Computed values

crystal & case & functional & remark & E$_{TS}$(covered) − E$_{TS}$(clean), both relative to the gas phase [eV] \\
\hline
surface reaction N$_{2}$H$_{4}$(ads) → 2 NH$_{2}$(ads) on Ru(0001) with 1.9 preadsorbed acetylacetonate ligands per nm² & 1.59 nm² cell, acac: acetylacetonate & optB88-vdW//rev-vdW-DF2 & the same calculation in rev-vdW-DF2 missed its lab check on clean surfaces' barriers; the clean surface's cell may differ in width & -0.31 \\